Computed values

MgScInS4 in P4122 / r2SCAN+rVV10 / density ρ 3.38 g/cm³ / energy above the convex hull of competing phases 19 meV per atom / cohesive energy (E_coh) 4.53 eV/atom
Li2HgIn2S5 in No. 8 / r2SCAN meta-GGA / density ρ 4.29 g/cm³ / energy above the convex hull of competing phases 17 meV per atom / cohesive energy (E_coh) 3.26 eV/atom